Computed values

Compound & Space group & Case & Functional & Remark & Surface energy [J/m²] \\
\hline
chalcopyrite CuInS2 & I-42d & (110) surface, 3.9 Å film & LDA & doubtful: it includes the strain energy of another functional's geometry & 0.64 \\
tistarite (dititanium trioxide) & - & (0001)-oriented surface, thickness t = 7.0 Å & SevenNet-l3i5 (machine-learned potential) & - & 1.25 \\
MgFeF$_4$ (magnesium iron fluoride) & No. 65 & (010)-oriented surface, thickness t = 13.7 Å & PBEsol & - & 0.58 \\
intermetallic Pd$_3$CuSn$_4$(10$\bar{1}$0) surface & No. 164 & thickness t = 3.6 Å & PBE & - & 0.77 \\